First-principles data

rev-vdW-DF2 run on solid Cr(C10H14O)(CO)3 (C10H14O has SMILES CCOCCc1ccccc1), molecular crystal, space group P21/c, 4 formula units per primitive cell finished: crystal density = 1.538 g/cc, length of the unique-axis lattice vector = 17.888 Å, lowest zone-center optical phonon frequency = 21 cm^-1
B3LYP-D4/C-PCM run on third intermediate in the aqueous cleavage of the Si-O bond of SiF-O at a corner of the prism Si6O9, on the edge between its two triangles, whose other corners bear H (a cluster model of SiO2) by acid hydrolysis with H3O⁺, 3 further explicit waters, etchant at 1 mol/L, associative path; at this point: adduct finished: interatomic distance r(Si-O) for the bond to the departing group = 1.881 Å
DFT-r2SCAN run on HfZrO4 [Pc], Ga on Hf's site next to Ta on Hf's site, polar orthorhombic phase, Hf and Zr in alternate (001) planes, charge 0 finished: ⟨q_Bader⟩ over 2 O atoms at 3.3 Å from the defect centre = -1.31 e, Bader charge of one O atom 3.4 Å from the defect center = -1.31 e, Bader charge of one O atom 3.7 Å from the defect center = -1.28 e, Bader charge of one O atom 3.8 Å from the defect center = -1.31 e, Bader charge of one O atom 4.9 Å from the defect center = -1.32 e, Bader charge of one Zr atom 4.9 Å from the defect center = 2.68 e
RPBE//rev-vdW-DF2 run on reaction Al(CH3CH(CH2)CH3)(dmap)* → Al(CH3CH(CH2)CH3)* + dmap* on Al/Cu-terminated η2-CuAl(001) (axes b < c < a), dmap: 1-dimethylamino-2-propoxide (remark: DFT didn't follow the whole path) finished: barrier height from the adsorbed reactant to the transition state = 1.37 eV